First-principles data

Q: What does transition-state theory on r2SCAN+rVV10 give for tris(acetylacetonato)ruthenium adsorbed on amorphous WO₃, OH coverage 4.1 nm⁻² (native WOx model) (1.46 nm² surface unit cell) (remark: not checked against measurements; one patch of a glass that a learned potential made)?
A: The Arrhenius activation energy of molecular desorption (250 °C) is 1.39 eV, the log10 of the prefactor of molecular desorption in s⁻¹ (250 °C) is 19.9, the log10 of the rate constant of molecular desorption in s⁻¹ (150 °C) is 3.2, the log10 of the rate constant of molecular desorption in s⁻¹ (250 °C) is 6.4, the log10 of the rate constant of molecular desorption in s⁻¹ (350 °C) is 8.6 and the log10 of the rate constant of molecular desorption in s⁻¹ (450 °C) is 10.1.

Q: What does transition-state theory on optB88-vdW//r2SCAN+rVV10 give for HfI4 adsorbed on a full inhibitor layer of butylphosphonic acid (bound by BuPO3H2 + OH* → PC4H10O3* + H2O; 3.4 per nm²), less one molecule per cell, on amorphous SiO₂ surface with an OH density of 4.1 nm⁻² (1.45 nm² surface unit cell) (remark: not checked against measurements; one patch of a glass that a learned potential made; the slab has a lower form; with estimated vibrations)?
A: The Arrhenius activation energy of molecular desorption (250 °C) is 2.34 eV, the log10 of the rate constant of molecular desorption in s⁻¹ (150 °C) is -10.0, the log10 of the rate constant of molecular desorption in s⁻¹ (250 °C) is -4.7 and the log10 of the rate constant of molecular desorption in s⁻¹ (350 °C) is -1.0.

Task: estimate the transition-state theory on r2SCAN+rVV10 result for HfCl4 adsorbed on a full inhibitor layer of 1,2,4-triazole (bound by triazole + NH2* → C2H2N3* + NH3; 3.4 per nm²), less one molecule per cell, on amorphous Si₃N₄ with 4.3 NH₂ and 4.3 NH per 100 Å² of surface (1.16 nm² surface unit cell) (remark: not checked against measurements; one patch of a glass that a learned potential made; the slab has a lower form; with estimated vibrations).
Answer: Arrhenius activation energy of molecular desorption (250 °C) 2.06 eV, log10 of the prefactor of molecular desorption in s⁻¹ (250 °C) 16.8, log10 of the rate constant of molecular desorption in s⁻¹ (150 °C) -7.7, log10 of the rate constant of molecular desorption in s⁻¹ (250 °C) -3.0 and log10 of the rate constant of molecular desorption in s⁻¹ (350 °C) 0.2

Task: estimate the transition-state theory on optB88-vdW//r2SCAN+rVV10 result for tetrakis(dimethylamido)hafnium adsorbed on amorphous MoO3 with 4.1 OH per nm² (a model of molybdenum's native oxide) (1.46 nm² cell) (remark: not checked against measurements; an electron probably moves on adsorption; one patch of a glass that a learned potential made).
Answer: Arrhenius activation energy of molecular desorption (250 °C) 2.12 eV, log10 of the rate constant of molecular desorption in s⁻¹ (150 °C) -4.8, log10 of the rate constant of molecular desorption in s⁻¹ (250 °C) 0.0, log10 of the rate constant of molecular desorption in s⁻¹ (350 °C) 3.3 and log10 of the rate constant of molecular desorption in s⁻¹ (450 °C) 5.6

Q: What does transition-state theory on r2SCAN+rVV10 give for MoCl5 adsorbed on a full inhibitor layer of butanal (bound by butanal → C4H7O* + ½ H2; 3.8 per nm²) on clean Ru(0001) surface (1.57 nm² surface unit cell) (remark: not checked against measurements; it binds more strongly between the inhibitors; the adsorbed precursor is ionized, so this holds only at about one per cell; with estimated vibrations)?
A: The Arrhenius activation energy of molecular desorption (400 °C) is 1.32 eV, the log10 of the prefactor of molecular desorption in s⁻¹ (400 °C) is 16.8, the log10 of the rate constant of molecular desorption in s⁻¹ (250 °C) is 4.1, the log10 of the rate constant of molecular desorption in s⁻¹ (400 °C) is 7.0 and the log10 of the rate constant of molecular desorption in s⁻¹ (550 °C) is 8.7.

Q: What does transition-state theory on HSE06-D3(BJ)//r2SCAN+rVV10 give for tetrakis(dimethylamido)hafnium adsorbed on a full inhibitor layer of iodoethane (bound by EtI → C2H5* + I*; 1.7 per nm²), less one molecule per cell, on amorphous HfO₂ surface with an OH density of 6.7 nm⁻² (1.19 nm² surface unit cell) (remark: not checked against measurements; one patch of a glass that a learned potential made; with estimated vibrations)?
A: The Arrhenius activation energy of molecular desorption (250 °C) is 1.65 eV, the log10 of the rate constant of molecular desorption in s⁻¹ (150 °C) is 3.1, the log10 of the rate constant of molecular desorption in s⁻¹ (250 °C) is 6.8 and the log10 of the rate constant of molecular desorption in s⁻¹ (350 °C) is 9.4.

Q: What does transition-state theory on rev-vdW-DF2//r2SCAN+rVV10 give for HfCl4 adsorbed on bare amorphous Al2O3 (1.11 nm² cell) (remark: this method missed its lab check on desorption; one patch of a glass that a learned potential made)?
A: The Arrhenius activation energy of molecular desorption (250 °C) is 2.62 eV, the log10 of the rate constant of molecular desorption in s⁻¹ (150 °C) is -13.5, the log10 of the rate constant of molecular desorption in s⁻¹ (250 °C) is -7.5, the log10 of the rate constant of molecular desorption in s⁻¹ (350 °C) is -3.5 and the log10 of the rate constant of molecular desorption in s⁻¹ (450 °C) is -0.6.

Task: estimate the transition-state theory on r2SCAN+rVV10 result for butanethiol adsorbed on W(110) with a (2×1) overlayer of 0.5 ML O in threefold hollow sites (1.13 nm² surface unit cell) (remark: not checked against measurements).
Answer: Arrhenius activation energy of molecular desorption (250 °C) 1.29 eV, log10 of the prefactor of molecular desorption in s⁻¹ (250 °C) 17.8, log10 of the rate constant of molecular desorption in s⁻¹ (150 °C) 2.4, log10 of the rate constant of molecular desorption in s⁻¹ (250 °C) 5.3, log10 of the rate constant of molecular desorption in s⁻¹ (350 °C) 7.3 and log10 of the rate constant of molecular desorption in s⁻¹ (450 °C) 8.7

Task: estimate the transition-state theory on rev-vdW-DF2//r2SCAN+rVV10 result for MoCl5 adsorbed on a full inhibitor layer of pyridine (bound by pyridine → C5H4N* + ½ H2; 4.7 per nm²) on clean Cu(111) surface (1.48 nm² surface unit cell) (remark: not checked against measurements; each molecule is taken to wait as the bound ion; the adsorbed precursor is ionized, so this holds only at about one per cell; with estimated vibrations).
Answer: Arrhenius activation energy of molecular desorption (400 °C) 1.90 eV, log10 of the rate constant of molecular desorption in s⁻¹ (250 °C) -1.5, log10 of the rate constant of molecular desorption in s⁻¹ (400 °C) 2.6 and log10 of the rate constant of molecular desorption in s⁻¹ (550 °C) 5.2

Q: What does transition-state theory on rev-vdW-DF2//r2SCAN+rVV10 give for dichlorobis(cyclopentadienyl)hafnium adsorbed on clean Mo(110) surface (1.12 nm² surface unit cell) (remark: this method missed its lab check on desorption)?
A: The Arrhenius activation energy of molecular desorption (250 °C) is 2.05 eV, the log10 of the rate constant of molecular desorption in s⁻¹ (150 °C) is -6.3, the log10 of the rate constant of molecular desorption in s⁻¹ (250 °C) is -1.6, the log10 of the rate constant of molecular desorption in s⁻¹ (350 °C) is 1.6 and the log10 of the rate constant of molecular desorption in s⁻¹ (450 °C) is 3.8.

Task: estimate the transition-state theory on HSE06-D3(BJ)//r2SCAN+rVV10 result for H2O adsorbed on a full inhibitor layer of 3-hexyne (bound by hexyne + H* → C6H11*; 2.8 per nm²) on model native oxide of Cu: Cu₂O(100), bridging OH coverage 5.6 per nm² (1.43 nm² surface unit cell) (remark: r2SCAN+rVV10 missed its lab check on layers' densities and losses).
Answer: Arrhenius activation energy of molecular desorption (250 °C) 0.39 eV, log10 of the rate constant of molecular desorption in s⁻¹ (150 °C) 11.3, log10 of the rate constant of molecular desorption in s⁻¹ (250 °C) 12.2 and log10 of the rate constant of molecular desorption in s⁻¹ (350 °C) 12.8

Task: estimate the transition-state theory on HSE06-D3(BJ)//r2SCAN+rVV10 result for aniline adsorbed on amorphous Ta₂O₅ surface with an OH density of 4.7 nm⁻² (1.27 nm² surface unit cell) (remark: not checked against measurements; one patch of a glass that a learned potential made; the slab has a lower form).
Answer: Arrhenius activation energy of molecular desorption (250 °C) 1.49 eV, log10 of the rate constant of molecular desorption in s⁻¹ (150 °C) 0.3, log10 of the rate constant of molecular desorption in s⁻¹ (250 °C) 3.7, log10 of the rate constant of molecular desorption in s⁻¹ (350 °C) 6.0 and log10 of the rate constant of molecular desorption in s⁻¹ (450 °C) 7.6

Task: estimate the transition-state theory on optB88-vdW//r2SCAN+rVV10 result for bis(cyclopentadienyl)ruthenium adsorbed on a full inhibitor layer of aniline (bound by aniline → C6H6N* + ½ H2; 4.5 per nm²), less one molecule per cell, on bare TiN(100) (1.78 nm² cell) (remark: not checked against measurements; with estimated vibrations).
Answer: Arrhenius activation energy of molecular desorption (250 °C) 1.39 eV, log10 of the rate constant of molecular desorption in s⁻¹ (150 °C) -0.3, log10 of the rate constant of molecular desorption in s⁻¹ (250 °C) 2.9 and log10 of the rate constant of molecular desorption in s⁻¹ (350 °C) 5.0

Task: estimate the transition-state theory on optB88-vdW//r2SCAN+rVV10 result for HfCl4 adsorbed on clean Co(0001) surface (0.84 nm² surface unit cell) (remark: not checked against measurements).
Answer: Arrhenius activation energy of molecular desorption (250 °C) 1.75 eV, log10 of the rate constant of molecular desorption in s⁻¹ (150 °C) -4.2, log10 of the rate constant of molecular desorption in s⁻¹ (250 °C) -0.1, log10 of the rate constant of molecular desorption in s⁻¹ (350 °C) 2.5 and log10 of the rate constant of molecular desorption in s⁻¹ (450 °C) 4.5